Within DFT-HSE06, AuAg$_{2}$Sn [#156] (remark: doubtful: it includes the strain energy of another functional's geometry) is found to have an E$_{form}$ of 0.1 eV atom⁻¹.